Computed values

When Pb₂Ru (I4/mcm, No. 140) is calculated with HSE06, the density of states within about 0.4 eV of the Fermi level is 0.551 states/eV per atom, the shear modulus (Hill average) is 45.66 GPa, the Young's modulus (Hill average) is 119.5 GPa, the elastic constant C11 is 181.1 GPa, the elastic constant C12 is 77.20 GPa and the elastic constant C13 is 64.51 GPa.

We ran rVV10 on SnTi2Se6 (R-3) and found that its density of states within about 0.4 eV of the Fermi level is 0.449 states/eV per atom, its shear modulus (Hill average) is 13.38 GPa, its Young's modulus (Hill average) is 35.89 GPa, its elastic constant C11 is 76.74 GPa, its elastic constant C12 is 39.19 GPa and its elastic constant C13 is 24.01 GPa.

We ran HSE06 on InCd₃Rh₂ (Fmmm, No. 69) and found that its density of states within about 0.4 eV of the Fermi level is 0.303 states/eV per atom, its shear modulus (Hill average) is 48.80 GPa, its Young's modulus (Hill average) is 125.7 GPa, its highest zone-centre vibration of the computed cell is 231.6 cm⁻¹, its energy of mixing from RhIn2 and RhCd2 in the I4/mcm structure is -46.80 meV/atom and its Poisson's ratio (Hill average) is 0.288.

We ran HSE06 on Ta6SeS (Pm-3) and found that its density of states within about 0.4 eV of the Fermi level is 0.382 states/eV per atom, its shear modulus (Hill average) is 86.02 GPa, its Young's modulus (Hill average) is 224.9 GPa, its highest zone-centre vibration of the computed cell is 255.7 cm⁻¹, its Poisson's ratio (Hill average) is 0.307 and its longitudinal speed of sound in a polycrystal is 4.562 km/s.

When Co₄NbTaB₄ (Cmmm, No. 65) is calculated with LDA, the density of states within about 0.4 eV of the Fermi level is 0.613 states/eV per atom.

When TaNbPt2Au8 (C2/m) is calculated with r2SCAN, the density of states within about 0.4 eV of the Fermi level is 0.640 states/eV per atom.

We ran rVV10 on Zr₄S₃Se₂Te₃ (P3m1, No. 156) (cell parameters taken from Mo₄S₃Se₂Te₃) and found that its density of states within about 0.4 eV of the Fermi level is 0.659 states/eV per atom.

When Bi₂LaSb (C2/m, No. 12) is calculated with HSE06, the density of states within about 0.4 eV of the Fermi level is 0.469 states/eV per atom.